Cu (space group Fm-3m), V on Cu's site at the 1/2⟨110⟩ 60° dislocation, Burgers vector 1/2⟨110⟩, line along ⟨110⟩, glide plane (111), one defect per 7.6 Å of line; GGA-PBEsol; V nearest-neighbour distance in bulk 2.53 Å; Löwdin charge of V in the bulk -0.11 e; Hirshfeld-projected atomic moment of vanadium at a bulk site, away from the dislocation 1.29 Bohr magnetons